Relaxed structures from a DFT study of randomly placed Cu atoms on Ru sites in Ru (P63/mmc); 3.1 per 100 lattice sites

They can include metastable forms, forms that only their symmetry keeps from distorting, and reference structures, such as a clean host or a free molecule. Many lattices were held, and may come from another functional. Learned potentials proposed many of the starting structures, and made any amorphous part.

A periodic cell (6 Cu and 186 Ru atoms), relaxed in PBEsol with the lattice free:
192
Lattice="5.366 -9.2938 -8.4762 10.7299 0.0008 8.474 -5.3643 -9.2892 8.4723" pbc="T T T"
Ru 5.39 -10.837 -5.327
Ru 4.028 -8.523 -5.293
Ru 6.708 -8.535 -5.307
Ru 2.686 -12.389 -3.19
Ru 5.367 -12.391 -3.182
Ru 4.025 -10.064 -3.171
Cu 6.709 -10.064 -3.168
Ru 9.395 -10.074 -3.164
Ru 2.679 -7.744 -3.187
Ru 5.368 -7.744 -3.199
Ru 8.041 -7.74 -3.199
Ru 4.03 -5.441 -3.173
Ru 2.691 -15.488 -1.074
Ru 1.342 -13.166 -1.062
Ru 6.712 -13.161 -1.078
Ru 4.031 -13.146 -1.058
Ru 2.684 -10.839 -1.058
Ru 10.735 -10.846 -1.07
Ru 1.352 -8.513 -1.085
Ru 4.009 -8.506 -1.072
Cu 6.701 -8.522 -1.07
Ru 9.385 -8.521 -1.069
Ru 12.055 -8.519 -1.061
Ru 2.694 -6.205 -1.057
Ru 5.371 -6.191 -1.055
Cu 1.344 -3.868 -1.054
Ru 4.04 -3.889 -1.071
Ru 5.374 -10.844 -1.043
Ru 8.047 -10.837 -1.041
Ru 8.049 -6.19 -1.049
Ru 9.389 -10.064 1.043
Ru 5.365 -3.089 1.044
Ru 0.001 -17.033 1.055
Ru 2.681 -17.035 1.054
Ru 1.349 -14.712 1.065
Ru 4.024 -14.711 1.055
Ru 6.71 -14.712 1.053
Ru 0.001 -12.392 1.054
Ru 2.674 -12.372 1.058
Ru 5.367 -12.388 1.058
Ru 8.05 -12.388 1.053
Ru 10.734 -12.391 1.055
Ru 1.345 -10.07 1.057
Ru 4.029 -10.059 1.05
Ru 6.709 -10.052 1.063
Ru 12.072 -10.063 1.057
Ru 14.754 -10.069 1.062
Cu 0.005 -7.746 1.06
Ru 2.689 -7.741 1.061
Ru 5.354 -7.746 1.083
Ru 8.044 -7.742 1.084
Ru 10.729 -7.744 1.059
Ru 13.415 -7.749 1.054
Ru 1.341 -5.406 1.063
Ru 4.022 -5.421 1.055
Ru 6.705 -5.427 1.057
Ru 9.392 -5.422 1.063
Ru 0.008 -3.101 1.073
Ru 2.674 -3.118 1.083
Ru 1.34 -0.777 1.059
Ru 4.019 -17.803 3.175
Ru 0 -15.485 3.178
Ru 2.693 -15.501 3.173
Ru 5.367 -15.484 3.178
Ru 8.039 -15.5 3.174
Ru -1.344 -13.163 3.178
Ru 1.34 -13.16 3.177
Ru 4.021 -13.167 3.171
Ru 6.709 -13.163 3.169
Ru 9.391 -13.158 3.174
Ru 12.073 -13.166 3.179
Ru 0 -10.837 3.18
Ru 2.687 -10.835 3.171
Ru 5.368 -10.842 3.18
Ru 8.049 -10.84 3.182
Ru 10.733 -10.835 3.17
Ru 13.411 -10.843 3.175
Ru -1.334 -8.511 3.193
Ru 1.335 -8.515 3.192
Ru 4.029 -8.516 3.18
Ru 6.703 -8.514 3.164
Ru 9.393 -8.519 3.174
Ru 12.068 -8.518 3.176
Ru 0.002 -6.204 3.193
Ru 2.685 -6.181 3.168
Ru 5.357 -6.19 3.18
Ru 8.04 -6.172 3.19
Ru 10.735 -6.194 3.174
Ru 13.412 -6.196 3.181
Ru -1.339 -3.863 3.175
Ru 1.342 -3.867 3.173
Ru 4.023 -3.877 3.171
Ru 6.718 -3.874 3.159
Ru 9.382 -3.869 3.161
Cu 5.37 -1.55 3.176
Ru 2.676 -1.548 3.16
Ru 5.377 -17.052 5.286
Ru 8.051 -17.042 5.3
Ru 1.345 -14.714 5.294
Ru 4.015 -14.726 5.294
Ru 6.708 -14.711 5.293
Ru 9.386 -14.712 5.292
Ru 12.076 -14.709 5.293
Ru -2.708 -12.39 5.288
Ru 0.004 -12.385 5.282
Ru 2.679 -12.39 5.306
Ru 5.362 -12.387 5.293
Ru 8.051 -12.388 5.294
Ru 10.732 -12.388 5.3
Ru -1.338 -10.069 5.291
Ru 1.344 -10.064 5.294
Ru 4.024 -10.069 5.284
Ru 6.704 -10.065 5.294
Ru 9.389 -10.061 5.29
Ru 12.094 -10.068 5.294
Ru -2.682 -7.742 5.289
Ru -0.005 -7.743 5.296
Ru 2.685 -7.739 5.295
Ru 5.376 -7.727 5.298
Ru 8.05 -7.742 5.291
Ru 10.727 -7.731 5.302
Ru -1.329 -5.399 5.294
Ru 1.339 -5.424 5.296
Ru 4.016 -5.403 5.29
Ru 6.705 -5.424 5.295
Ru 9.393 -5.43 5.302
Ru 12.071 -5.41 5.278
Ru 2.704 -3.11 5.29
Ru 5.354 -3.089 5.31
Cu 8.04 -3.091 5.288
Ru 10.739 -3.102 5.292
Ru 6.673 -0.771 5.308
Ru 9.401 -17.825 7.419
Ru 5.363 -15.491 7.406
Ru 8.047 -15.48 7.409
Ru 10.729 -15.488 7.409
Ru 1.322 -13.16 7.413
Ru 4.016 -13.18 7.41
Ru 6.71 -13.161 7.42
Ru 9.391 -13.161 7.405
Ru -2.677 -10.831 7.414
Ru -0.004 -10.841 7.423
Ru 2.685 -10.837 7.41
Ru 5.362 -10.838 7.423
Ru 8.048 -10.839 7.413
Ru 10.733 -10.83 7.413
Ru -4.023 -8.512 7.42
Ru -1.352 -8.535 7.418
Ru 1.344 -8.518 7.412
Ru 4.032 -8.511 7.417
Ru 6.709 -8.519 7.405
Ru 9.404 -8.493 7.401
Ru 0.002 -6.191 7.423
Ru 2.68 -6.194 7.409
Ru 5.361 -6.192 7.413
Ru 8.048 -6.192 7.416
Ru 10.735 -6.205 7.408
Ru 4.016 -3.859 7.417
Ru 6.733 -3.87 7.426
Ru 9.378 -3.862 7.415
Ru 8.044 -1.551 7.435
Ru 10.722 -1.537 7.411
Ru 6.708 -14.711 9.526
Ru 9.388 -14.712 9.539
Ru 2.679 -12.39 9.543
Ru 5.36 -12.389 9.525
Ru 8.056 -12.37 9.531
Ru -1.331 -10.071 9.522
Ru 1.337 -10.066 9.516
Ru 4.023 -10.063 9.529
Ru 6.704 -10.07 9.547
Ru 9.385 -10.067 9.526
Ru -0.005 -7.747 9.528
Ru 2.683 -7.74 9.533
Ru 5.386 -7.74 9.535
Ru 8.046 -7.741 9.532
Ru 4.02 -5.418 9.529
Ru 6.704 -5.416 9.532
Ru 9.387 -5.408 9.528
Ru 8.056 -3.108 9.521
Ru 2.687 -10.845 11.638
Ru 8.05 -10.838 11.649
Ru 1.344 -8.512 11.646
Ru 4.024 -8.512 11.647
Ru 6.707 -8.518 11.649
Ru 8.054 -6.191 11.64
Ru 6.71 -13.159 11.658
Ru 5.337 -10.842 11.655
Ru 5.368 -6.196 11.655
Ru 4.026 -10.055 13.768
Ru 6.705 -10.068 13.776
Ru 5.357 -7.756 13.762

A periodic cell (6 Cu and 186 Ru atoms), relaxed in PBEsol with the lattice free:
192
Lattice="-8.0414 9.2883 -4.2423 -2.6797 4.6397 12.7156 10.7278 9.2922 -0.0027" pbc="T T T"
Ru -6.705 8.515 -3.181
Ru -5.362 10.834 -3.174
Ru -2.691 10.857 -3.19
Ru -4.02 13.156 -3.179
Ru -1.335 13.163 -3.174
Ru -0.014 15.486 -3.175
Ru 2.687 15.485 -3.171
Ru 1.339 17.798 -3.185
Ru -4.016 5.417 -1.06
Ru -1.345 5.416 -1.056
Ru 1.346 5.42 -1.08
Ru -5.363 7.741 -1.052
Ru -2.659 7.745 -1.069
Ru 0.004 7.739 -1.052
Cu 2.686 7.741 -1.064
Ru -6.702 10.067 -1.068
Ru -4.015 10.066 -1.063
Ru -1.336 10.062 -1.064
Ru 1.348 10.066 -1.069
Ru 6.704 10.064 -1.066
Ru -5.352 12.389 -1.064
Ru -2.677 12.386 -1.062
Ru 0.015 12.367 -1.059
Ru 2.685 12.393 -1.061
Ru 5.359 12.369 -1.05
Ru 8.048 12.386 -1.069
Ru -1.336 14.716 -1.062
Ru 1.343 14.707 -1.064
Ru 4.03 14.71 -1.069
Ru -0.012 17.049 -1.084
Ru 2.685 17.031 -1.07
Ru 4.032 10.061 -1.044
Ru 0 6.195 1.05
Cu 2.679 6.199 1.045
Ru 5.36 6.187 1.05
Ru -6.713 8.509 1.035
Ru -4.02 8.508 1.036
Ru 5.354 10.833 1.038
Ru -1.333 13.155 1.048
Ru 4.034 13.157 1.034
Ru 6.694 13.161 1.034
Ru 5.363 15.489 1.034
Ru 0.003 1.567 1.058
Ru -1.34 3.874 1.061
Ru 1.338 3.862 1.064
Ru -2.666 6.197 1.061
Ru -1.343 8.516 1.06
Ru 1.345 8.519 1.079
Ru 4.01 8.508 1.064
Ru 6.703 8.522 1.066
Ru -8.042 10.834 1.054
Ru -5.36 10.829 1.058
Ru -2.681 10.838 1.055
Ru 0.021 10.822 1.053
Ru 2.686 10.837 1.054
Ru 8.038 10.848 1.065
Ru -6.706 13.155 1.053
Ru -4.008 13.172 1.055
Ru 1.334 13.177 1.056
Ru -2.677 15.467 1.058
Ru 0.008 15.475 1.051
Ru 2.689 15.484 1.053
Cu -1.337 17.797 1.06
Ru 1.354 17.806 1.054
Ru 5.368 7.74 3.148
Ru -0.021 3.094 3.18
Ru -4.029 5.424 3.177
Ru -1.336 5.414 3.179
Ru 1.348 5.421 3.196
Ru 4.015 5.423 3.199
Cu -5.359 7.745 3.173
Ru -2.674 7.724 3.178
Ru -0.009 7.736 3.175
Ru 2.692 7.738 3.188
Ru -6.702 10.066 3.176
Ru -4.012 10.067 3.175
Ru -1.335 10.067 3.171
Ru 1.342 10.06 3.177
Ru 4.02 10.051 3.178
Ru 6.705 10.053 3.164
Ru 9.388 10.064 3.179
Ru -8.029 12.365 3.182
Ru -5.353 12.384 3.166
Ru -2.686 12.369 3.174
Ru 0.027 12.38 3.18
Ru 2.692 12.4 3.169
Cu 5.369 12.379 3.17
Ru 8.04 12.407 3.166
Ru -4.014 14.704 3.179
Ru -1.329 14.714 3.176
Ru 1.348 14.702 3.176
Ru 4.038 14.714 3.184
Ru -2.673 17.026 3.186
Ru 0.018 17.028 3.195
Ru 2.687 17.012 3.182
Ru 1.344 19.351 3.168
Ru -1.346 3.854 5.302
Ru -2.679 6.191 5.294
Ru 0.004 6.191 5.299
Ru 2.682 6.194 5.287
Ru -4.026 8.506 5.315
Ru -1.341 8.515 5.291
Ru 1.36 8.516 5.302
Ru 4.015 8.512 5.299
Ru -8.045 10.832 5.289
Ru -5.358 10.833 5.293
Ru -2.676 10.834 5.306
Ru 0.005 10.835 5.297
Ru 2.686 10.837 5.279
Ru 5.362 10.842 5.31
Ru 8.051 10.849 5.293
Ru 4.045 13.133 5.317
Ru -9.378 13.156 5.289
Ru -6.702 13.158 5.296
Ru -4.017 13.155 5.299
Ru -1.336 13.156 5.284
Ru 1.346 13.16 5.303
Ru 6.697 13.154 5.316
Ru -5.357 15.481 5.286
Ru -2.678 15.473 5.302
Ru 0.005 15.48 5.299
Ru 2.688 15.485 5.287
Ru 5.366 15.483 5.32
Ru -4.028 17.815 5.295
Ru -1.334 17.801 5.282
Ru 1.346 17.803 5.294
Ru 4.038 17.8 5.306
Ru 0 20.127 5.29
Ru -1.338 5.42 7.412
Ru 1.339 5.417 7.419
Ru -5.363 7.737 7.403
Ru -2.672 7.739 7.417
Ru 0.007 7.738 7.416
Ru 2.688 7.736 7.414
Ru -6.704 10.055 7.412
Ru -4.019 10.06 7.42
Ru -1.333 10.063 7.41
Ru 1.347 10.064 7.421
Ru 4.033 10.056 7.414
Ru 6.712 10.051 7.432
Ru -8.042 12.381 7.422
Ru -5.359 12.385 7.41
Ru -2.676 12.382 7.415
Ru 0.017 12.389 7.406
Ru 2.68 12.389 7.393
Ru 5.37 12.379 7.405
Ru 8.045 12.391 7.42
Ru -6.697 14.705 7.414
Ru -4.018 14.705 7.417
Ru -1.33 14.708 7.41
Ru 1.348 14.698 7.384
Ru 4.021 14.701 7.411
Ru 6.71 14.706 7.418
Ru -5.366 17.046 7.413
Ru -2.676 17.028 7.408
Ru 0.004 17.03 7.41
Ru 2.684 17.03 7.417
Ru -1.337 19.35 7.424
Ru 1.342 19.355 7.397
Ru 0.006 21.677 7.409
Ru -2.683 6.19 9.532
Ru -0.002 6.189 9.543
Ru -4.023 8.512 9.535
Ru -1.33 8.526 9.533
Ru 1.344 8.509 9.539
Ru -8.042 10.832 9.538
Ru -5.36 10.836 9.532
Ru -2.681 10.837 9.54
Ru 0.002 10.846 9.525
Ru 2.687 10.835 9.527
Ru 5.363 10.838 9.53
Ru -4 13.15 9.532
Ru -6.698 13.153 9.535
Ru -1.338 13.157 9.508
Cu 1.339 13.156 9.545
Ru 4.028 13.162 9.535
Ru 6.682 13.159 9.536
Ru -2.679 15.48 9.532
Ru 2.692 15.482 9.517
Ru 5.368 15.483 9.533
Ru -1.329 17.784 9.53
Ru 1.342 17.8 9.533
Ru 4.015 17.786 9.533
Ru 0.003 15.484 9.55
Ru -1.343 5.416 11.649
Ru 1.34 10.06 11.627
Ru 5.344 12.383 11.646
Ru 0.003 7.74 11.66
Ru -2.671 7.754 11.655
Ru 4.034 10.06 11.657
Ru 2.686 12.383 11.68
Ru 6.705 14.706 11.675

A periodic cell (6 Cu and 186 Ru atoms), relaxed in PBEsol with the lattice free:
192
Lattice="1.3375 -2.3202 12.7069 -12.0736 -6.9701 0.0022 6.7035 -11.6085 -4.2387" pbc="T T T"
Ru -5.367 -17.037 -3.185
Ru -2.689 -17.033 -3.18
Ru -4.032 -14.712 -3.173
Ru -1.344 -14.712 -3.179
Ru 1.348 -14.725 -3.169
Ru -0.004 -12.381 -3.182
Ru 2.684 -12.389 -3.191
Ru 5.353 -12.387 -3.2
Ru 4.022 -10.068 -3.166
Ru -4.031 -17.808 -1.062
Ru -5.376 -15.499 -1.053
Ru -2.685 -15.484 -1.07
Ru 0.011 -15.494 -1.076
Ru -6.705 -13.161 -1.059
Ru -4.027 -13.16 -1.063
Ru -1.325 -13.162 -1.058
Ru 1.324 -13.172 -1.072
Cu 4.018 -13.155 -1.058
Ru -8.052 -10.838 -1.059
Ru -5.365 -10.842 -1.055
Ru -2.681 -10.832 -1.058
Ru 0 -10.84 -1.061
Ru 2.688 -10.824 -1.077
Ru 5.359 -10.824 -1.065
Ru -6.702 -8.517 -1.055
Ru -4.011 -8.511 -1.062
Ru -1.352 -8.514 -1.081
Ru 1.354 -8.535 -1.058
Ru 4.021 -8.523 -1.08
Ru -2.682 -6.204 -1.073
Ru -0.005 -6.189 -1.061
Ru 2.681 -6.191 -1.063
Ru 1.34 -3.873 -1.055
Ru -4.03 -10.06 1.043
Ru -5.368 -7.745 1.048
Ru -2.685 -3.093 1.045
Ru -5.36 -17.031 1.055
Ru -2.712 -17.025 1.06
Ru -6.711 -14.706 1.066
Ru -4.015 -14.711 1.059
Ru -1.35 -14.704 1.061
Cu 1.342 -14.689 1.057
Ru -8.053 -12.391 1.057
Ru -5.373 -12.388 1.057
Ru -2.683 -12.389 1.052
Ru -0.02 -12.363 1.056
Ru 2.682 -12.385 1.064
Ru 5.355 -12.398 1.072
Ru -9.393 -10.064 1.056
Ru -6.712 -10.067 1.066
Ru -1.318 -10.085 1.07
Ru 1.323 -10.061 1.059
Cu 4.016 -10.075 1.058
Cu -2.687 -7.752 1.071
Ru -10.728 -7.747 1.068
Ru -8.034 -7.748 1.058
Ru 0.005 -7.737 1.052
Ru 2.656 -7.733 1.056
Ru -6.716 -5.417 1.059
Ru -4.021 -5.42 1.065
Ru -1.34 -5.425 1.054
Ru 1.353 -5.433 1.058
Ru -0.017 -3.109 1.057
Ru -4.032 -17.814 3.162
Ru -1.353 -17.796 3.177
Ru -5.37 -15.479 3.171
Ru -2.691 -15.479 3.178
Ru 0.003 -15.473 3.192
Ru 2.667 -15.478 3.184
Ru -4.026 -13.155 3.177
Ru 1.333 -13.16 3.189
Ru 4.012 -13.154 3.157
Ru -6.7 -13.143 3.177
Ru -1.355 -13.148 3.179
Ru 6.709 -13.146 3.152
Ru -8.055 -10.836 3.18
Ru -5.372 -10.842 3.177
Ru -2.683 -10.837 3.17
Ru -0.002 -10.835 3.178
Ru 2.686 -10.825 3.188
Ru 5.354 -10.826 3.2
Ru -9.386 -8.513 3.176
Ru -6.709 -8.517 3.184
Cu -4.021 -8.511 3.165
Ru -1.346 -8.509 3.197
Ru 1.322 -8.512 3.175
Ru 4.015 -8.521 3.185
Ru -8.05 -6.189 3.189
Ru -5.362 -6.169 3.168
Ru -2.678 -6.192 3.19
Ru -0.009 -6.174 3.17
Ru 2.683 -6.19 3.18
Ru -4.035 -3.871 3.168
Ru -1.345 -3.892 3.175
Ru 1.333 -3.868 3.187
Ru 0.009 -1.553 3.16
Cu -4.03 -19.353 5.295
Ru -5.378 -17.03 5.29
Ru -2.689 -17.025 5.297
Ru -0.007 -17.026 5.291
Ru -6.707 -14.72 5.295
Ru -4.034 -14.711 5.293
Ru -1.358 -14.721 5.295
Ru 1.335 -14.702 5.276
Ru 4.016 -14.705 5.287
Ru -8.056 -12.382 5.295
Ru -5.369 -12.386 5.297
Ru -2.688 -12.381 5.288
Ru -0.007 -12.379 5.29
Ru 2.692 -12.384 5.288
Ru 5.35 -12.383 5.298
Ru -9.39 -10.063 5.298
Ru -6.712 -10.063 5.291
Ru -4.03 -10.054 5.31
Ru -1.347 -10.066 5.297
Ru 1.333 -10.067 5.289
Ru 4.017 -10.058 5.277
Ru -10.733 -7.743 5.305
Ru -8.045 -7.727 5.295
Ru -5.36 -7.74 5.315
Ru -2.71 -7.729 5.3
Ru -0.006 -7.734 5.288
Ru 2.673 -7.734 5.292
Ru -6.707 -5.418 5.302
Ru -4.024 -5.434 5.299
Ru -1.349 -5.418 5.292
Ru 1.341 -5.417 5.298
Ru -2.685 -3.082 5.307
Ru -0.04 -3.073 5.283
Ru -4.036 -17.813 7.437
Ru -1.348 -17.802 7.407
Ru -5.371 -15.481 7.407
Ru -2.69 -15.477 7.417
Ru -0.003 -15.481 7.422
Ru 2.673 -15.482 7.413
Ru -6.714 -13.158 7.413
Ru -4.028 -13.158 7.409
Ru -1.345 -13.162 7.409
Ru 1.34 -13.156 7.414
Ru 4.016 -13.157 7.396
Ru 6.71 -13.154 7.43
Ru -8.049 -10.834 7.409
Ru -5.366 -10.836 7.411
Ru -2.686 -10.834 7.412
Ru -0.003 -10.835 7.405
Ru 2.682 -10.836 7.422
Ru 5.361 -10.841 7.408
Ru -9.397 -8.512 7.396
Ru -6.709 -8.514 7.414
Ru -4.032 -8.51 7.417
Ru -1.347 -8.509 7.409
Ru 1.336 -8.513 7.41
Ru 4.017 -8.511 7.41
Ru -5.37 -6.187 7.406
Ru -2.679 -6.192 7.414
Ru -0.002 -6.19 7.398
Ru 2.68 -6.19 7.411
Ru -1.346 -3.868 7.418
Ru 1.327 -3.856 7.406
Ru -5.375 -17.029 9.533
Ru -6.713 -14.713 9.535
Ru -4.034 -14.709 9.529
Ru -1.343 -14.71 9.541
Ru -8.066 -12.368 9.529
Ru -5.37 -12.384 9.538
Ru -2.693 -12.382 9.527
Ru -0.007 -12.384 9.533
Ru 2.673 -12.389 9.539
Ru -9.393 -10.073 9.535
Ru -6.713 -10.065 9.525
Ru -4.027 -10.064 9.533
Ru -1.346 -10.061 9.529
Ru 1.34 -10.065 9.535
Ru 4.019 -10.059 9.516
Ru -8.048 -7.739 9.531
Ru -5.386 -7.738 9.532
Ru -2.687 -7.741 9.526
Ru -0.011 -7.738 9.53
Ru 2.677 -7.741 9.534
Ru -4.025 -5.421 9.536
Ru -1.34 -5.401 9.531
Ru 1.336 -5.419 9.535
Ru -0.01 -3.1 9.521
Ru -8.047 -10.835 11.648
Ru -5.365 -6.192 11.646
Ru -0.004 -6.193 11.648
Ru 1.339 -3.868 11.643
Ru -9.402 -8.514 11.667
Ru -6.707 -8.518 11.653
Ru -4.027 -8.507 11.656
Ru -2.684 -6.193 11.652
Ru -1.349 -3.867 11.671
